According to r²SCAN+rVV10//rev-vdW-DF2, Mo(110): SiH₃OC(CH₃)(CHC(CH₃)(O))* -> SiH₂OC(CH₃)(CHC(CH₃)(O))* + H* (remark: the same calculation in rev-vdW-DF2 missed its lab check; a lower, chelated state may have been missed; it probably has a faster way to split) has an activation barrier from the adsorbed reactant of 0.04 eV.
According to RPBE//rev-vdW-DF2, the dissociation of adsorbed CH₃NH into adsorbed CH₃N and H on Ru(0001) has an activation barrier from the adsorbed reactant of 0.66 eV.